Calculated properties

With DFT-r2SCAN, we obtain for amorphous ErNbO4 on Si3Ge (remark: a learned potential made the glass; this method failed its lab check) a dielectric layer mass density of 6.290 g/cm^3 and a gate dielectric optical permittivity ε_opt of 4.045.

With DFT-r2SCAN, we obtain for the WS2 monolayer–a-Nb0.9Hf0.1O2.45 interface (remark: a learned potential made the glass; this method failed its lab check) a dielectric layer mass density of 4.241 g/cm^3 and a gate dielectric optical permittivity ε_opt of 4.220.

With DFT-r2SCAN, we obtain for the GaAs–a-Ti0.8Ga0.2O1.9 interface (remark: a learned potential made the glass; this method failed its lab check) a dielectric layer mass density of 3.468 g/cm^3 and a gate dielectric optical permittivity ε_opt of 4.238.

Calculations on amorphous Sc2O3 on InAs with DFT-r2SCAN (remark: a learned potential made the glass; this method failed its lab check) yield a dielectric layer mass density of 3.718 g/cm^3 and a gate dielectric optical permittivity ε_opt of 4.258.

Calculations on the 4H-SiC–a-Ti0.8Sc0.2O1.9 interface with DFT-r2SCAN (remark: a learned potential made the glass) yield a dielectric layer mass density of 3.449 g/cm^3 and a gate dielectric optical permittivity ε_opt of 4.668.

Calculations on the Si–a-Ti0.8Sc0.2O1.9 interface with DFT-r2SCAN (remark: a learned potential made the glass; this method failed its lab check) yield a dielectric layer mass density of 3.449 g/cm^3 and a gate dielectric optical permittivity ε_opt of 4.668.

Calculations on the 4H-SiC–a-Ti0.9Zr0.1O2 interface with DFT-r2SCAN (remark: a learned potential made the glass) yield a dielectric layer mass density of 3.494 g/cm^3 and a gate dielectric optical permittivity ε_opt of 4.691.

With DFT-r2SCAN, we obtain for the 4H-SiC–a-Ti0.8Mg0.2O1.8 interface (remark: a learned potential made the glass) a dielectric layer mass density of 3.216 g/cm^3 and a gate dielectric optical permittivity ε_opt of 4.229.